Simulation summary

[DFT (PBE)] TiPtSi₂ (#51): computed energy gap = 0.00 eV